formula & space group & case & theory & remark & result \\
\hline
Mo(110), with half a layer of O in threefold hollows (2×1) & - & surface Mo atom (bonded to 2 O and 10 Mo, and to N of the adsorbate; 1.0 Å below the adsorbate-free surface's top heavy atom) beside intact adsorbed pyridine, coverage 0.89 per nm² & r2SCAN on r2SCAN+rVV10 geometries & - & ground-state q$_{Bader}$(Mo) 0.79 e; atoms-in-molecules (AIM) charge on Mo with the core vacancy present and its charge counted 0.33 e \\
OH-terminated amorphous Al$_2$O$_3$ (7.2 OH nm⁻²) & - & Mo atom (bonded to O and 4 Cl, and to O of the surface) of intact adsorbed MoOCl4, coverage 0.90 per nm² & r2SCAN on r2SCAN+rVV10 geometries & one small patch, and a learned potential made the glass; the surface is metastable, as it has a lower form; less sure, as electrons probably drifted into a level that the hole pulls down & atoms-in-molecules (AIM) charge on Mo with the core vacancy present and its charge counted 2.06 e; change in adsorbate Bader electron population from the ground state to the core-hole state (overestimates electron transfer) 0.42 \\
molybdenite (molybdenum disulfide) & P6$_3$/mmc & (N$_{S}$–V$_{S}$) defect complex, 2H polytype, at the measured lattice, charge +1 & r2SCAN & - & mean Bader charge on 3 Mo atoms at 1.9 Å from the defect centre 1.39 e; mean Bader charge on 6 S atoms at 3.3 Å from the defect centre -0.64 e; mean Bader charge on 6 S atoms at 3.7 Å from the defect centre -0.60 e \\